Q: What does r2SCAN+rVV10 give for C16H20FeLiN (P-1)?
A: The hole mass (along [111]) is 6.9 m_e.

Q: What does r2SCAN+rVV10 give for C12H14ClN3 (P-1)?
A: The hole mass (at 21° from a) is 1.6 m_e, the hole mass (at 18° from [110]) is 5.2 m_e and the hole mass (at 7° from the normal to the ab plane) is 29 m_e.

Task: estimate the r2SCAN+U result for Sr3Cr2NbO9 (P-3m1).
Answer: hole mass (in the ab plane) 7.0 m_e and hole mass (along c) 4.4 m_e

Q: What does r2SCAN+U+rVV10 give for FeRb2Br4 (P-1)?
A: The hole mass (at 6° from b) is 23 m_e.

Task: estimate the r2SCAN+U result for SnNiLi2O4 (I-4m2).
Answer: hole mass (in the ab plane) 1.0 m_e and hole mass (along c) 13 m_e

Task: estimate the r2SCAN+rVV10 result for C10H4O4Pb (P-1).
Answer: hole mass (at 17° from [10−1]) 5.7 m_e, hole mass (at 22° from [101]) 7.8 m_e and hole mass (at 9° from the normal to the ac plane) 28 m_e

Q: What does r2SCAN+rVV10 give for tetragonal BiOCl (P4/nmm)?
A: The hole mass (in the ab plane) is 0.79 m_e and the hole mass (along c) is 6.4 m_e.

Task: estimate the r2SCAN+rVV10 result for RbPbI2F (P4/mmm).
Answer: hole mass (in the ab plane) 0.15 m_e and hole mass (along c) 0.46 m_e

Task: estimate the r2SCAN+rVV10 result for C24H14O4 (P-1).
Answer: hole mass (at 4° from [110]) 5.3 m_e, hole mass (at 17° from [1−10]) 15 m_e and hole mass (at 15° from the normal to the ab plane) 32 m_e

Task: estimate the r2SCAN+rVV10 result for MnMg4Te5 (I-4).
Answer: hole mass (in the ab plane) 2.0 m_e and hole mass (along c) 1.3 m_e

Q: What does r²SCAN give for K2ZrI6O18 (R-3)?
A: The hole mass (in the ab plane) is 6.3 m_e and the hole mass (along c) is 2.5 m_e.

Task: estimate the r²SCAN result for SrScP2O8 (C2/m).
Answer: hole mass (along b) 1.4 m_e and hole mass (along a) 1.4 m_e